Computed values

PdPt2Ni (Pmmm) (-3.6% uniaxial strain along [010]) was studied in EAM (force field), where its average volume per atom equals 14 Å³ per atom.